Simulation summary

AlB2N3 in Cmcm; HSE06@PBE; calculated minimum direct band gap: 4.791 eV
BaSr2Ti3O9 in P-3m1; rigid-ion Morse (force field) (remark: without LO-TO splitting); highest optical phonon frequency at Γ: 788 cm-1
In2Ni3Pd in P-6m2, -0.5% equibiaxial strain in (0001); PET-OMat-S (machine-learned potential); energy relative to the unstrained structure: 0.659 meV/atom; half-trace of the in-plane stress tensor (compression negative): -1.276 GPa
GaTi6BSb in P-6, under uniaxial strain of -1% in the [0001] direction; DFT-PBE; density of states within about 0.2 eV of the Fermi energy: 0.659 states/eV per atom; energy relative to the unstrained structure: 0.944 meV/atom; uniaxial stress σ (positive in tension): -1.581 GPa
SbSeI in Pnma, under uniaxial strain of +0.5% in the [100] direction; r²SCAN+D3(BJ); calculated minimum direct band gap: 1.654 eV
Co3PrSi2 in Imma; DFT-PBE; average volume per atom: 14 Å³ per atom
Sn2CuAu in P-3m1, ε = -3.6% along [0001], all other strain components zero; DFT-PBEsol; density of states within about 0.2 eV of the Fermi energy: 0.305 states/eV per atom; avg. Fermi velocity v_F: 11.64 10⁵ m/s; uniaxial stress σ (positive in tension): -7.811 GPa
PtTe in R-3m, +2% equibiaxial strain in (0001); PBE+D3(BJ); density of states within about 0.2 eV of the Fermi energy: 0.481 states/eV per atom; avg. Fermi velocity v_F: 8.139 10⁵ m/s; energy relative to the unstrained structure: 8.313 meV/atom; half-trace of the in-plane stress tensor (compression negative): 3.192 GPa
SnHfS2Se2, two-dimensional crystal, keeping the TiSnS2Se2 lattice; DFT-PBEsol; density of states within about 0.2 eV of the Fermi energy: 0.167 states/eV per atom
rock-salt TcN; DFT-PBEsol (remark: doubtful: it includes the strain energy of another functional's geometry); ΔE relative to the NiAs-type structure: 443.8 meV/atom
InBSb2 in Pmma; WC (remark: doubtful: it includes the strain energy of another functional's geometry); enthalpy of formation: 0.5 eV atom⁻¹
GdCuInO4 in I4mm; DFT-PBEsol (remark: doubtful); density of states within about 0.2 eV of the Fermi energy: 0.105 states/eV per atom; spin polarization around the Fermi energy: 4.16 %
Pb2SnTiO6 in R3m; hybrid DFT (HSE06); calculated E_gap: 3.8 eV
Ti2CN in R-3m, at 10 GPa; DFT-PBEsol; unit cell dimension a: 2.970 Å; c-axis length: 14.57 Å; ρ_calc: 5.448 g/cm³; average nearest-neighbor distance: 2.100 Å; shortest Ti nearest-neighbour distance: 2.099 Å; maximum distance from Ti to its first-shell neighbors: 2.104 Å
Ni3RuGe2Si2 in Pm; DFT (r2SCAN); average volume per atom: 13 Å³ per atom
ordered Mg0.75Hg0.25O in Cm; DFT (r2SCAN) (remark: doubtful: it includes the strain energy of another functional's geometry); enthalpy of formation: -2.2 eV atom⁻¹
hcp Y in P63/mmc, -1.2% biaxial strain in the (0001) plane; DFT-PBE; density of states within about 0.2 eV of the Fermi energy: 2.035 states/eV per atom; energy relative to the unstrained structure: 3.061 meV/atom; half-trace of the in-plane stress tensor (compression negative): -1.076 GPa
LaNbC2 in P4/mmm, on the lattice of ScNbC2; MACE-MPA-0 (machine-learned potential); lowest Γ-point phonon frequency excluding acoustic modes (imaginary reported as negative): 86.55 cm-1
ordered In0.5Ga0.5As in P3m1, +1.5% equibiaxial strain in (11-20); GFN1-xTB (tight binding); average volume per atom: 26 Å³ per atom
ordered GaSe0.625S0.375 in P3m1, -1.5% equibiaxial strain in (0001); HSE06@PBE; calculated E_gap: 1.9 eV
BaPbSn2O6 in Pmm2, -1% biaxial strain in the (100) plane; SevenNet-0 (machine-learned potential); energy relative to the unstrained structure: 2.450 meV/atom; half-trace of the in-plane stress tensor (compression negative): -2.763 GPa
In2ScAlN4 in P3m1; DFT (LDA) (remark: doubtful: it includes the strain energy of another functional's geometry); enthalpy of formation: -1.0 eV atom⁻¹
BiGaZr2 in Amm2, under +4.5% shear between [001] and [010]; PET-MAD-S 1.6 (machine-learned potential); energy relative to the unstrained structure: 5.199 meV/atom; τ_shear: 1.609 GPa
CdMgGeSiO6 in R3, -1.5% equibiaxial strain in (0001); DFT (r2SCAN); unit cell dimension a: 4.875 Å; c-axis length: 14.37 Å; ρ_calc: 5.616 g/cm³; average nearest-neighbor distance: 1.859 Å; shortest Mg nearest-neighbour distance: 2.026 Å; maximum distance from Mg to its first-shell neighbors: 2.217 Å